Relaxed structures from a DFT study of the reaction O-H* + AlMe3 → O-AlMe2* + CH4 (first ligand exchange) on hydroxylated rutile SnO2(110), with 4.7 terminal OH and 4.7 bridging OH per nm²

They can include metastable forms and reference structures, such as a clean host or a free molecule. Learned potentials proposed many of the starting structures, and made any amorphous part.

A slab (AlC3H33O108Sn48), relaxed in r2SCAN+rVV10 with the first 90 atoms held:
193
Lattice="11.7086 0 0 4.0184 10.9974 0 0 0 32.5" pbc="T T F"
H 0.828 0.143 6.004
H 3.453 1.976 6.006
H 6.062 3.806 6
H 8.692 5.643 6.003
H 11.317 7.475 6.007
H 13.927 9.304 6.001
O 2.922 1.295 6.444
O 5.537 3.125 6.444
O 8.164 4.962 6.444
O 10.786 6.794 6.445
O 13.402 8.622 6.445
O 4.319 10.459 6.444
H 6.565 1.755 6.693
H 9.187 3.588 6.692
H 11.807 5.422 6.694
H 2.718 7.256 6.695
H 5.341 9.089 6.694
H 7.963 10.921 6.693
O 7.095 1.01 7.107
O 9.716 2.843 7.107
O 12.337 4.676 7.109
O 3.249 6.51 7.108
O 5.871 8.343 7.108
O 8.492 10.176 7.108
O 9.669 0.12 8.24
O 12.29 1.953 8.241
O 3.202 3.786 8.242
O 5.824 5.619 8.24
O 8.445 7.452 8.241
O 11.066 9.284 8.242
Sn 2.659 1.777 8.392
Sn 5.279 3.61 8.392
Sn 7.901 5.443 8.391
Sn 10.522 7.275 8.392
Sn 13.143 9.109 8.392
Sn 4.056 10.942 8.392
Sn 8.5 1.793 8.464
Sn 11.122 3.626 8.466
Sn 2.034 5.459 8.466
Sn 4.655 7.292 8.465
Sn 7.277 9.125 8.466
Sn 9.898 10.958 8.466
O 4.719 1.633 8.638
O 7.339 3.466 8.635
O 9.961 5.299 8.638
O 12.582 7.132 8.639
O 3.494 8.965 8.635
O 6.116 10.798 8.637
O 7.262 0.776 9.745
O 9.883 2.609 9.745
O 12.504 4.442 9.746
O 3.417 6.274 9.745
O 6.038 8.107 9.745
O 8.659 9.94 9.746
O 11.658 0.071 10.449
O 2.571 1.904 10.45
O 5.192 3.738 10.449
O 7.813 5.571 10.449
O 10.434 7.403 10.45
O 13.055 9.236 10.45
Sn 1.314 0.911 11.747
O 5.114 1.058 11.712
Sn 3.936 2.744 11.747
O 7.735 2.891 11.712
Sn 6.556 4.577 11.747
O 10.356 4.724 11.713
Sn 9.178 6.41 11.747
O 12.977 6.557 11.713
Sn 11.799 8.243 11.747
O 3.89 8.39 11.713
Sn 14.42 10.076 11.748
O 6.511 10.223 11.714
Sn 7.173 0.905 11.802
Sn 9.794 2.737 11.802
Sn 12.415 4.57 11.802
Sn 3.328 6.403 11.802
Sn 5.949 8.236 11.802
Sn 8.57 10.069 11.803
O 9.226 0.759 11.857
O 11.847 2.592 11.857
O 2.76 4.425 11.858
O 5.381 6.258 11.858
O 8.002 8.091 11.858
O 10.623 9.924 11.857
O 2.657 1.782 13.054
O 5.278 3.615 13.054
O 7.899 5.448 13.054
O 10.52 7.281 13.055
O 13.141 9.114 13.055
O 4.054 10.947 13.054
O 7.123 0.97 13.848
O 9.747 2.806 13.847
O 12.364 4.637 13.846
O 3.28 6.475 13.845
O 5.9 8.308 13.848
O 8.522 10.139 13.851
O 3.174 3.829 15.048
O 5.798 5.666 15.047
O 8.418 7.496 15.043
Sn 11.698 0.018 15.106
O 9.646 0.162 15.055
Sn 2.608 1.85 15.1
O 12.264 1.995 15.051
Sn 5.229 3.684 15.096
Sn 7.852 5.517 15.1
Sn 13.706 5.511 15.146
Sn 10.471 7.349 15.101
Sn 13.091 9.183 15.099
O 11.036 9.328 15.054
Sn 5.841 0.012 15.164
O 4.666 1.697 15.18
Sn 8.466 1.845 15.151
O 7.289 3.532 15.186
Sn 11.088 3.678 15.159
O 9.91 5.363 15.185
O 12.529 7.197 15.185
Sn 4.625 7.347 15.152
O 3.444 9.03 15.192
Sn 7.244 9.176 15.153
O 6.064 10.861 15.196
O 7.214 0.848 16.446
O 9.835 2.677 16.449
O 3.356 6.361 16.439
O 12.454 4.525 16.452
O 5.984 8.2 16.457
O 8.587 10.019 16.467
O 5.144 3.803 17.145
O 11.63 0.128 17.174
O 2.528 1.955 17.159
O 7.769 5.652 17.154
O 10.383 7.471 17.158
O 13.015 9.291 17.157
O 5.064 1.12 18.222
O 7.693 2.951 18.247
O 10.304 4.781 18.256
O 12.938 6.621 18.282
O 3.853 8.457 18.293
Sn 3.912 2.791 18.43
Sn 6.532 4.615 18.423
Sn 9.149 6.453 18.445
Sn 11.765 8.287 18.438
Sn 14.385 10.12 18.433
O 6.445 10.26 18.404
Sn 1.289 0.968 18.454
Sn 7.121 0.978 18.503
Sn 9.749 2.802 18.508
Sn 12.363 4.644 18.515
Sn 3.281 6.462 18.485
Sn 5.907 8.28 18.518
Sn 8.529 10.144 18.532
O 9.194 0.794 18.639
O 11.829 2.64 18.641
O 5.351 6.277 18.584
O 10.606 9.961 18.641
O 2.736 4.463 18.651
O 7.977 8.135 18.688
O 11.692 0.02 19.792
O 2.699 1.757 19.795
O 5.316 3.575 19.782
O 7.923 5.407 19.789
O 10.558 7.236 19.793
O 13.171 9.081 19.799
H 3.236 1.027 20.229
H 5.852 2.827 20.195
H 8.45 4.666 20.214
H 11.087 6.49 20.215
H 13.692 8.351 20.231
O 6.844 1.466 20.441
O 3.121 6.979 20.44
O 8.391 10.75 20.449
O 9.492 3.29 20.451
O 12.088 5.123 20.455
O 5.526 8.339 20.534
H 4.397 10.54 20.544
H 4.725 7.774 20.663
H 6.244 0.813 20.838
H 8.984 2.608 20.913
H 11.556 4.445 20.897
H 2.782 6.275 21.008
H 8.177 10.051 21.091
H 8.536 8.095 21.487
H 1.919 0.464 21.929
Al 6.081 8.783 22.297
C 8.039 8.419 22.409
C 5.507 10.674 22.558
H 4.419 10.823 22.566
H 8.665 9.197 22.862
H 5.164 6.465 23.042
H 8.122 7.559 23.086
H 3.896 7.681 23.208
C 4.971 7.507 23.321
H 5.818 10.936 23.578
H 5.185 7.585 24.393

A slab (AlC3H33O108Sn48), relaxed in r2SCAN+rVV10 with the first 90 atoms held:
193
Lattice="11.7086 0 0 4.0184 10.9974 0 0 0 32.5" pbc="T T F"
H 0.828 0.143 6.004
H 3.453 1.976 6.006
H 6.062 3.806 6
H 8.692 5.643 6.003
H 11.317 7.475 6.007
H 13.927 9.304 6.001
O 2.922 1.295 6.444
O 5.537 3.125 6.444
O 8.164 4.962 6.444
O 10.786 6.794 6.445
O 13.402 8.622 6.445
O 4.319 10.459 6.444
H 6.565 1.755 6.693
H 9.187 3.588 6.692
H 11.807 5.422 6.694
H 2.718 7.256 6.695
H 5.341 9.089 6.694
H 7.963 10.921 6.693
O 7.095 1.01 7.107
O 9.716 2.843 7.107
O 12.337 4.676 7.109
O 3.249 6.51 7.108
O 5.871 8.343 7.108
O 8.492 10.176 7.108
O 9.669 0.12 8.24
O 12.29 1.953 8.241
O 3.202 3.786 8.242
O 5.824 5.619 8.24
O 8.445 7.452 8.241
O 11.066 9.284 8.242
Sn 2.659 1.777 8.392
Sn 5.279 3.61 8.392
Sn 7.901 5.443 8.391
Sn 10.522 7.275 8.392
Sn 13.143 9.109 8.392
Sn 4.056 10.942 8.392
Sn 8.5 1.793 8.464
Sn 11.122 3.626 8.466
Sn 2.034 5.459 8.466
Sn 4.655 7.292 8.465
Sn 7.277 9.125 8.466
Sn 9.898 10.958 8.466
O 4.719 1.633 8.638
O 7.339 3.466 8.635
O 9.961 5.299 8.638
O 12.582 7.132 8.639
O 3.494 8.965 8.635
O 6.116 10.798 8.637
O 7.262 0.776 9.745
O 9.883 2.609 9.745
O 12.504 4.442 9.746
O 3.417 6.274 9.745
O 6.038 8.107 9.745
O 8.659 9.94 9.746
O 11.658 0.071 10.449
O 2.571 1.904 10.45
O 5.192 3.738 10.449
O 7.813 5.571 10.449
O 10.434 7.403 10.45
O 13.055 9.236 10.45
Sn 1.314 0.911 11.747
O 5.114 1.058 11.712
Sn 3.936 2.744 11.747
O 7.735 2.891 11.712
Sn 6.556 4.577 11.747
O 10.356 4.724 11.713
Sn 9.178 6.41 11.747
O 12.977 6.557 11.713
Sn 11.799 8.243 11.747
O 3.89 8.39 11.713
Sn 14.42 10.076 11.748
O 6.511 10.223 11.714
Sn 7.173 0.905 11.802
Sn 9.794 2.737 11.802
Sn 12.415 4.57 11.802
Sn 3.328 6.403 11.802
Sn 5.949 8.236 11.802
Sn 8.57 10.069 11.803
O 9.226 0.759 11.857
O 11.847 2.592 11.857
O 2.76 4.425 11.858
O 5.381 6.258 11.858
O 8.002 8.091 11.858
O 10.623 9.924 11.857
O 2.657 1.782 13.054
O 5.278 3.615 13.054
O 7.899 5.448 13.054
O 10.52 7.281 13.055
O 13.141 9.114 13.055
O 4.054 10.947 13.054
O 7.125 0.974 13.847
O 9.743 2.805 13.847
O 12.366 4.642 13.845
O 3.279 6.476 13.847
O 8.52 10.135 13.849
O 5.901 8.307 13.851
O 12.262 1.996 15.047
O 3.176 3.833 15.046
O 5.797 5.664 15.042
Sn 11.695 0.018 15.101
O 9.643 0.163 15.05
Sn 2.608 1.852 15.096
Sn 5.231 3.685 15.101
Sn 11.084 3.677 15.147
Sn 7.849 5.516 15.102
Sn 10.47 7.35 15.099
O 8.415 7.495 15.053
Sn 13.095 9.183 15.105
O 11.043 9.327 15.054
Sn 5.845 0.012 15.152
O 4.668 1.699 15.187
Sn 8.467 1.845 15.159
O 7.289 3.53 15.185
O 9.907 5.364 15.187
Sn 13.711 5.514 15.151
O 12.531 7.198 15.191
Sn 4.623 7.344 15.151
O 3.443 9.028 15.196
Sn 7.239 9.177 15.165
O 6.063 10.862 15.181
O 7.214 0.845 16.45
O 12.445 4.526 16.439
O 8.612 10.011 16.447
O 9.832 2.691 16.454
O 3.363 6.366 16.454
O 5.966 8.186 16.467
O 2.521 1.973 17.145
O 11.614 0.123 17.159
O 5.147 3.821 17.155
O 7.759 5.638 17.159
O 10.393 7.46 17.155
O 13.027 9.295 17.172
O 5.071 1.117 18.246
O 6.461 10.285 18.223
O 7.683 2.949 18.258
O 10.317 4.788 18.281
O 12.939 6.624 18.283
Sn 1.29 0.959 18.43
Sn 3.911 2.782 18.422
Sn 9.144 6.454 18.435
Sn 11.763 8.288 18.431
O 3.824 8.429 18.401
Sn 7.126 0.971 18.509
Sn 9.742 2.81 18.517
Sn 6.526 4.622 18.45
Sn 12.368 4.63 18.485
Sn 3.285 6.448 18.512
Sn 5.907 8.312 18.531
Sn 8.519 10.141 18.504
Sn 14.393 10.132 18.454
O 9.205 0.804 18.648
O 2.731 4.446 18.592
O 7.985 8.127 18.639
O 10.594 9.96 18.643
O 11.824 2.632 18.652
O 5.352 6.303 18.691
O 2.694 1.743 19.781
O 5.3 3.57 19.789
O 7.94 5.405 19.791
O 10.548 7.249 19.795
O 13.103 9.161 19.804
O 4.092 10.925 19.795
H 3.229 0.996 20.197
H 5.827 2.83 20.216
H 8.466 4.66 20.218
H 11.068 6.52 20.23
H 4.629 10.199 20.232
O 12.209 5.159 20.438
O 8.243 10.63 20.442
O 6.868 1.457 20.452
O 9.469 3.291 20.456
O 2.872 6.561 20.524
H 13.541 8.586 20.458
O 5.776 8.915 20.45
H 13.784 5.99 20.658
H 7.645 9.977 20.842
H 6.367 0.773 20.916
H 8.942 2.612 20.901
H 11.89 4.457 21.019
H 5.545 8.214 21.082
H 6.228 6.597 21.558
H 3.608 9.514 22.01
H 5.439 5.18 22.171
C 5.473 6.271 22.28
Al 3.565 6.839 22.282
C 14.855 8.75 22.643
H 13.778 8.958 22.659
H 2.568 4.533 22.948
H 13.064 5.79 23.198
C 2.425 5.568 23.28
H 5.903 6.466 23.269
H 3.49 8.978 23.66
H 2.658 5.584 24.351

A slab (AlC3H33O108Sn48), relaxed in r2SCAN+rVV10 with the first 90 atoms held:
193
Lattice="11.7086 0 0 4.0184 10.9974 0 0 0 32.5" pbc="T T F"
H 0.828 0.143 6.004
H 3.453 1.976 6.006
H 6.062 3.806 6
H 8.692 5.643 6.003
H 11.317 7.475 6.007
H 13.927 9.304 6.001
O 2.922 1.295 6.444
O 5.537 3.125 6.444
O 8.164 4.962 6.444
O 10.786 6.794 6.445
O 13.402 8.622 6.445
O 4.319 10.459 6.444
H 6.565 1.755 6.693
H 9.187 3.588 6.692
H 11.807 5.422 6.694
H 2.718 7.256 6.695
H 5.341 9.089 6.694
H 7.963 10.921 6.693
O 7.095 1.01 7.107
O 9.716 2.843 7.107
O 12.337 4.676 7.109
O 3.249 6.51 7.108
O 5.871 8.343 7.108
O 8.492 10.176 7.108
O 9.669 0.12 8.24
O 12.29 1.953 8.241
O 3.202 3.786 8.242
O 5.824 5.619 8.24
O 8.445 7.452 8.241
O 11.066 9.284 8.242
Sn 2.659 1.777 8.392
Sn 5.279 3.61 8.392
Sn 7.901 5.443 8.391
Sn 10.522 7.275 8.392
Sn 13.143 9.109 8.392
Sn 4.056 10.942 8.392
Sn 8.5 1.793 8.464
Sn 11.122 3.626 8.466
Sn 2.034 5.459 8.466
Sn 4.655 7.292 8.465
Sn 7.277 9.125 8.466
Sn 9.898 10.958 8.466
O 4.719 1.633 8.638
O 7.339 3.466 8.635
O 9.961 5.299 8.638
O 12.582 7.132 8.639
O 3.494 8.965 8.635
O 6.116 10.798 8.637
O 7.262 0.776 9.745
O 9.883 2.609 9.745
O 12.504 4.442 9.746
O 3.417 6.274 9.745
O 6.038 8.107 9.745
O 8.659 9.94 9.746
O 11.658 0.071 10.449
O 2.571 1.904 10.45
O 5.192 3.738 10.449
O 7.813 5.571 10.449
O 10.434 7.403 10.45
O 13.055 9.236 10.45
Sn 1.314 0.911 11.747
O 5.114 1.058 11.712
Sn 3.936 2.744 11.747
O 7.735 2.891 11.712
Sn 6.556 4.577 11.747
O 10.356 4.724 11.713
Sn 9.178 6.41 11.747
O 12.977 6.557 11.713
Sn 11.799 8.243 11.747
O 3.89 8.39 11.713
Sn 14.42 10.076 11.748
O 6.511 10.223 11.714
Sn 7.173 0.905 11.802
Sn 9.794 2.737 11.802
Sn 12.415 4.57 11.802
Sn 3.328 6.403 11.802
Sn 5.949 8.236 11.802
Sn 8.57 10.069 11.803
O 9.226 0.759 11.857
O 11.847 2.592 11.857
O 2.76 4.425 11.858
O 5.381 6.258 11.858
O 8.002 8.091 11.858
O 10.623 9.924 11.857
O 2.657 1.782 13.054
O 5.278 3.615 13.054
O 7.899 5.448 13.054
O 10.52 7.281 13.055
O 13.141 9.114 13.055
O 4.054 10.947 13.054
O 7.122 0.974 13.847
O 9.746 2.81 13.847
O 12.365 4.641 13.849
O 3.275 6.465 13.844
O 5.902 8.304 13.84
O 8.53 10.14 13.847
O 9.647 0.167 15.047
O 12.263 1.996 15.047
O 5.797 5.665 15.044
O 8.419 7.497 15.037
Sn 11.698 0.017 15.108
Sn 2.603 1.847 15.111
Sn 5.227 3.683 15.095
O 3.17 3.826 15.059
Sn 7.853 5.517 15.098
Sn 4.619 7.342 15.135
Sn 10.472 7.348 15.101
Sn 7.248 9.177 15.133
Sn 13.097 9.188 15.109
O 11.039 9.328 15.062
Sn 5.844 0.012 15.161
O 4.662 1.695 15.191
Sn 8.467 1.847 15.152
O 7.287 3.532 15.181
Sn 11.09 3.678 15.16
O 9.911 5.364 15.186
Sn 13.703 5.509 15.157
O 12.531 7.2 15.195
O 3.448 9.026 15.176
O 6.068 10.857 15.183
O 7.211 0.846 16.441
O 3.363 6.365 16.442
O 5.984 8.199 16.431
O 9.834 2.685 16.451
O 12.449 4.527 16.461
O 8.582 10.016 16.46
O 5.136 3.807 17.142
O 7.769 5.656 17.149
O 11.642 0.114 17.165
O 2.507 1.931 17.179
O 10.378 7.468 17.16
O 13.049 9.305 17.168
O 5.059 1.108 18.246
O 7.674 2.949 18.205
O 10.31 4.788 18.286
O 12.947 6.623 18.278
O 3.866 8.457 18.318
Sn 3.905 2.782 18.418
Sn 6.531 4.615 18.416
Sn 11.778 8.29 18.415
O 6.453 10.245 18.433
Sn 1.255 0.95 18.502
Sn 7.121 0.977 18.495
Sn 9.736 2.811 18.51
Sn 12.369 4.643 18.53
Sn 9.147 6.449 18.453
Sn 3.283 6.466 18.489
Sn 5.906 8.282 18.463
Sn 8.536 10.131 18.519
Sn 14.411 10.15 18.487
O 9.184 0.808 18.639
O 2.745 4.462 18.643
O 5.362 6.292 18.599
O 10.611 9.959 18.617
O 11.815 2.653 18.66
O 7.964 8.124 18.698
O 2.714 1.748 19.802
O 5.308 3.576 19.774
O 7.912 5.404 19.784
O 10.557 7.252 19.792
O 13.15 9.082 19.785
O 4.039 10.975 19.816
H 5.843 2.832 20.191
H 8.433 4.631 20.192
H 11.081 6.519 20.232
H 3.223 1.036 20.267
H 13.659 8.393 20.273
O 6.858 1.474 20.437
O 9.332 3.298 20.427
O 12.184 5.183 20.462
O 3.182 6.946 20.467
O 8.441 10.637 20.473
O 5.568 8.224 20.583
H 4.733 7.697 20.736
H 8.792 2.608 20.842
H 6.307 0.8 20.865
H 11.92 4.443 21.031
H 2.744 6.254 20.982
H 5.46 9.072 21.092
H 8.235 9.897 21.055
H 1.21 2.574 21.58
Al 11.693 0.253 21.686
H 11.147 2.774 21.688
H 13.108 10.945 21.813
C 12 2.181 22.027
H 6.575 10.552 22.246
H 13.891 9.484 22.403
C 13.983 10.574 22.357
C 5.56 10.303 22.572
H 5.558 9.26 22.906
H 12.085 2.333 23.11
H 13.881 10.929 23.39
H 5.439 10.865 23.51

A slab (AlC3H33O108Sn48), relaxed in r2SCAN+rVV10 with the first 90 atoms held:
193
Lattice="11.7086 0 0 4.0184 10.9974 0 0 0 32.5" pbc="T T F"
H 0.828 0.143 6.003
H 3.453 1.976 6.006
H 6.062 3.806 6
H 8.692 5.643 6.003
H 11.317 7.475 6.007
H 13.927 9.304 6.001
O 2.922 1.295 6.444
O 5.537 3.125 6.444
O 8.164 4.962 6.444
O 10.786 6.794 6.445
O 13.402 8.622 6.445
O 4.319 10.459 6.444
H 6.565 1.755 6.693
H 9.187 3.588 6.692
H 11.807 5.422 6.694
H 2.718 7.256 6.695
H 5.341 9.089 6.694
H 7.963 10.921 6.693
O 7.095 1.01 7.107
O 9.716 2.843 7.107
O 12.337 4.676 7.109
O 3.249 6.51 7.108
O 5.871 8.343 7.108
O 8.492 10.176 7.108
O 9.669 0.12 8.24
O 12.29 1.953 8.241
O 3.202 3.786 8.242
O 5.824 5.618 8.24
O 8.445 7.452 8.241
O 11.066 9.284 8.242
Sn 2.659 1.777 8.392
Sn 5.279 3.61 8.392
Sn 7.901 5.443 8.391
Sn 10.522 7.275 8.392
Sn 13.143 9.109 8.392
Sn 4.056 10.942 8.392
Sn 8.5 1.793 8.464
Sn 11.122 3.626 8.466
Sn 2.034 5.459 8.466
Sn 4.655 7.292 8.465
Sn 7.277 9.125 8.466
Sn 9.898 10.958 8.466
O 4.719 1.633 8.638
O 7.339 3.466 8.635
O 9.961 5.299 8.638
O 12.582 7.132 8.638
O 3.494 8.965 8.635
O 6.116 10.798 8.637
O 7.262 0.776 9.745
O 9.883 2.609 9.745
O 12.504 4.442 9.746
O 3.417 6.274 9.746
O 6.038 8.107 9.745
O 8.659 9.94 9.746
O 11.658 0.071 10.449
O 5.192 3.738 10.449
O 7.813 5.57 10.449
O 2.571 1.904 10.45
O 10.434 7.403 10.45
O 13.056 9.236 10.45
Sn 1.314 0.911 11.747
O 5.114 1.058 11.712
Sn 3.936 2.744 11.747
O 7.735 2.891 11.712
Sn 6.556 4.577 11.747
O 10.356 4.724 11.713
Sn 9.178 6.41 11.747
O 12.977 6.557 11.713
Sn 11.799 8.243 11.747
O 3.89 8.39 11.713
Sn 14.42 10.076 11.748
O 6.511 10.223 11.714
Sn 7.173 0.904 11.802
Sn 9.794 2.737 11.802
Sn 12.415 4.57 11.802
Sn 3.328 6.403 11.802
Sn 5.949 8.236 11.802
Sn 8.57 10.069 11.802
O 9.226 0.759 11.857
O 11.847 2.592 11.857
O 2.76 4.425 11.858
O 5.381 6.258 11.858
O 8.002 8.091 11.858
O 10.623 9.924 11.857
O 2.657 1.782 13.054
O 5.278 3.615 13.054
O 7.899 5.448 13.054
O 10.52 7.28 13.054
O 13.141 9.114 13.054
O 4.054 10.947 13.054
O 7.123 0.97 13.848
O 9.747 2.806 13.847
O 12.364 4.637 13.846
O 3.28 6.475 13.845
O 5.901 8.308 13.848
O 8.523 10.139 13.851
O 3.174 3.829 15.047
O 5.798 5.666 15.046
O 8.418 7.496 15.043
Sn 11.698 0.018 15.106
O 9.646 0.162 15.054
Sn 2.608 1.85 15.1
O 12.264 1.995 15.051
Sn 5.229 3.684 15.096
Sn 7.852 5.517 15.1
Sn 13.706 5.511 15.145
Sn 10.471 7.349 15.101
Sn 13.092 9.183 15.099
O 11.037 9.328 15.052
Sn 5.841 0.012 15.164
O 4.666 1.697 15.179
Sn 8.467 1.845 15.152
O 7.289 3.532 15.186
Sn 11.088 3.678 15.159
O 9.91 5.363 15.185
O 12.529 7.197 15.184
Sn 4.625 7.347 15.152
O 3.444 9.03 15.191
Sn 7.244 9.176 15.153
O 6.064 10.861 15.195
O 7.214 0.848 16.446
O 9.835 2.678 16.449
O 3.356 6.361 16.439
O 12.454 4.525 16.452
O 5.984 8.199 16.457
O 8.588 10.019 16.466
O 5.145 3.803 17.145
O 11.63 0.128 17.174
O 2.529 1.956 17.158
O 7.769 5.652 17.153
O 10.383 7.471 17.158
O 13.015 9.292 17.157
O 5.064 1.12 18.221
O 7.693 2.951 18.248
O 10.304 4.781 18.256
O 12.937 6.622 18.282
O 3.853 8.457 18.292
Sn 3.912 2.791 18.429
Sn 6.532 4.616 18.423
Sn 9.149 6.453 18.444
Sn 11.765 8.288 18.438
Sn 14.385 10.119 18.434
O 6.445 10.261 18.402
Sn 1.289 0.968 18.453
Sn 7.121 0.978 18.503
Sn 9.75 2.802 18.508
Sn 12.364 4.644 18.515
Sn 3.281 6.462 18.484
Sn 5.907 8.281 18.518
Sn 8.529 10.145 18.531
O 9.194 0.794 18.638
O 11.829 2.64 18.64
O 5.351 6.277 18.583
O 10.606 9.961 18.64
O 2.736 4.464 18.65
O 7.977 8.136 18.687
O 11.694 0.021 19.791
O 2.699 1.758 19.794
O 5.316 3.575 19.782
O 7.924 5.407 19.789
O 10.557 7.237 19.792
O 13.171 9.08 19.799
H 3.236 1.028 20.228
H 5.851 2.827 20.196
H 8.45 4.668 20.215
H 11.085 6.492 20.216
H 13.692 8.349 20.23
O 6.842 1.462 20.442
O 3.121 6.98 20.439
O 8.39 10.751 20.448
O 9.494 3.289 20.451
O 12.09 5.122 20.456
O 5.528 8.336 20.533
H 4.393 10.553 20.554
H 4.727 7.774 20.663
H 6.24 0.81 20.836
H 8.99 2.606 20.915
H 11.558 4.443 20.897
H 2.782 6.277 21.008
H 8.173 10.055 21.092
H 8.53 8.086 21.498
H 1.909 0.474 21.922
Al 6.078 8.792 22.294
C 8.038 8.438 22.412
C 5.498 10.682 22.548
H 4.409 10.832 22.56
H 8.667 9.227 22.839
H 5.156 6.474 23.029
H 8.124 7.599 23.113
H 3.895 7.692 23.215
C 4.971 7.515 23.318
H 5.81 10.942 23.569
H 5.191 7.58 24.389

A slab (AlC2H29O108Sn48), relaxed in r2SCAN+rVV10 with the first 90 atoms held:
188
Lattice="11.7086 0 0 4.0184 10.9974 0 0 0 32.5" pbc="T T F"
H 0.828 0.143 6.004
H 3.453 1.976 6.006
H 6.062 3.806 6
H 8.692 5.643 6.003
H 11.317 7.475 6.007
H 13.927 9.304 6.001
O 2.922 1.295 6.444
O 5.537 3.125 6.444
O 8.164 4.962 6.444
O 10.786 6.794 6.445
O 13.402 8.622 6.445
O 4.319 10.459 6.444
H 6.565 1.755 6.693
H 9.187 3.588 6.692
H 11.807 5.422 6.694
H 2.718 7.256 6.695
H 5.341 9.089 6.694
H 7.963 10.921 6.693
O 7.095 1.01 7.107
O 9.716 2.843 7.107
O 12.337 4.676 7.109
O 3.249 6.51 7.108
O 5.871 8.343 7.108
O 8.492 10.176 7.108
O 9.669 0.12 8.24
O 12.29 1.953 8.241
O 3.202 3.786 8.242
O 5.824 5.619 8.24
O 8.445 7.452 8.241
O 11.066 9.284 8.242
Sn 2.659 1.777 8.392
Sn 5.279 3.61 8.392
Sn 7.901 5.443 8.391
Sn 10.522 7.275 8.392
Sn 13.143 9.109 8.392
Sn 4.056 10.942 8.392
Sn 8.5 1.793 8.464
Sn 11.122 3.626 8.466
Sn 2.034 5.459 8.466
Sn 4.655 7.292 8.465
Sn 7.277 9.125 8.466
Sn 9.898 10.958 8.466
O 4.719 1.633 8.638
O 7.339 3.466 8.635
O 9.961 5.299 8.638
O 12.582 7.132 8.639
O 3.494 8.965 8.635
O 6.116 10.798 8.637
O 7.262 0.776 9.745
O 9.883 2.609 9.745
O 12.504 4.442 9.746
O 3.417 6.274 9.745
O 6.038 8.107 9.745
O 8.659 9.94 9.746
O 11.658 0.071 10.449
O 2.571 1.904 10.45
O 5.192 3.738 10.449
O 7.813 5.571 10.449
O 10.434 7.403 10.45
O 13.055 9.236 10.45
Sn 1.314 0.911 11.747
O 5.114 1.058 11.712
Sn 3.936 2.744 11.747
O 7.735 2.891 11.712
Sn 6.556 4.577 11.747
O 10.356 4.724 11.713
Sn 9.178 6.41 11.747
O 12.977 6.557 11.713
Sn 11.799 8.243 11.747
O 3.89 8.39 11.713
Sn 14.42 10.076 11.748
O 6.511 10.223 11.714
Sn 7.173 0.905 11.802
Sn 9.794 2.737 11.802
Sn 12.415 4.57 11.802
Sn 3.328 6.403 11.802
Sn 5.949 8.236 11.802
Sn 8.57 10.069 11.803
O 9.226 0.759 11.857
O 11.847 2.592 11.857
O 2.76 4.425 11.858
O 5.381 6.258 11.858
O 8.002 8.091 11.858
O 10.623 9.924 11.857
O 2.657 1.782 13.054
O 5.278 3.615 13.054
O 7.899 5.448 13.054
O 10.52 7.281 13.055
O 13.141 9.114 13.055
O 4.054 10.947 13.054
O 7.121 0.974 13.848
O 9.743 2.81 13.847
O 12.364 4.642 13.847
O 3.279 6.471 13.847
O 5.901 8.304 13.847
O 8.525 10.139 13.85
O 9.644 0.166 15.045
O 12.263 1.997 15.043
O 5.798 5.667 15.047
O 8.417 7.496 15.043
Sn 11.696 0.018 15.102
Sn 2.605 1.848 15.105
Sn 5.228 3.686 15.097
O 3.173 3.827 15.055
Sn 7.851 5.517 15.101
Sn 10.47 7.35 15.099
Sn 7.243 9.176 15.147
Sn 13.095 9.186 15.103
O 11.039 9.329 15.058
Sn 5.844 0.013 15.161
O 4.665 1.698 15.192
Sn 8.467 1.846 15.152
O 7.287 3.533 15.188
Sn 11.087 3.677 15.154
O 9.909 5.364 15.187
Sn 13.707 5.511 15.151
O 12.53 7.198 15.194
Sn 4.623 7.347 15.151
O 3.446 9.028 15.18
O 6.065 10.859 15.186
O 7.21 0.856 16.447
O 12.45 4.521 16.45
O 3.368 6.352 16.445
O 9.832 2.684 16.451
O 5.983 8.199 16.457
O 8.59 10.015 16.459
O 11.629 0.127 17.155
O 2.513 1.941 17.165
O 5.143 3.817 17.15
O 7.763 5.65 17.158
O 10.372 7.475 17.155
O 13.034 9.306 17.158
O 5.061 1.114 18.248
O 7.686 2.955 18.258
O 10.304 4.787 18.269
O 12.933 6.617 18.267
O 3.846 8.445 18.285
Sn 3.904 2.786 18.416
Sn 6.528 4.623 18.435
Sn 9.143 6.455 18.445
Sn 11.774 8.288 18.414
O 6.465 10.267 18.397
Sn 1.262 0.954 18.472
Sn 7.124 0.977 18.505
Sn 9.745 2.807 18.51
Sn 12.365 4.642 18.508
Sn 3.282 6.46 18.493
Sn 5.89 8.306 18.513
Sn 8.54 10.13 18.515
Sn 14.404 10.138 18.459
O 9.194 0.804 18.649
O 2.734 4.456 18.632
O 10.615 9.96 18.614
O 11.819 2.643 18.654
O 5.368 6.303 18.657
O 7.958 8.125 18.705
O 2.684 1.78 19.794
O 5.306 3.572 19.783
O 7.929 5.403 19.8
O 10.554 7.251 19.788
O 13.154 9.078 19.783
O 4.08 10.914 19.791
H 5.838 2.827 20.197
H 8.459 4.655 20.212
H 11.083 6.511 20.209
H 3.189 1.069 20.26
H 13.666 8.372 20.253
O 6.852 1.449 20.449
O 9.483 3.286 20.459
O 12.12 5.127 20.456
O 3.091 6.881 20.454
O 8.448 10.63 20.463
O 5.484 8.563 20.57
H 4.931 7.794 20.814
H 6.28 0.777 20.853
H 8.959 2.603 20.902
H 11.598 4.446 20.903
H 2.576 6.193 20.9
H 8.082 9.931 21.017
Al 4.645 10.08 21.326
H 2.865 0.432 22.101
H 13.864 9.896 22.092
C 1.854 0.167 22.404
C 14.827 9.493 22.417
H 14.708 8.411 22.505
H 1.342 1.106 22.644
H 14.994 9.873 23.431
H 5.969 10.63 23.358
